Calculated properties

PBEsol on HSE06 geometries predicts that an As dangling bond (backed by three Ga) (charge 0; spin moment 1 μB; 1.1 Å into the GaAs from the interface; nearest its centre are As at 0.0 Å, Ga at 2.4 Å and Ga at 2.5 Å) in a stack of HfO₂-covered GaAs(110) (remark: atoms' shifts narrowly missed their lab check; one small model of the interface) has an initial-state As 3d binding-energy shift caused by the defect (one atom 3.8 Å from the defect's centre) of 0.07 eV, an initial-state As 3d binding-energy shift caused by the defect (mean over 2 atoms 3.9 Å from the defect's centre, the lower in value of 2 sorts there) of -0.04 eV, an initial-state As 3d binding-energy shift caused by the defect (one atom 3.9 Å from the defect's centre, the higher in value of 2 sorts there) of 0.03 eV, an initial-state As 3d binding-energy shift caused by the defect (mean over 2 atoms 4.0 Å from the defect's centre) of 0.00 eV, an initial-state Hf 4f binding-energy shift caused by the defect (one atom 4.0 Å from the defect's centre) of -0.02 eV and an initial-state As 3d binding-energy shift caused by the defect (one atom 4.1 Å from the defect's centre) of -0.02 eV.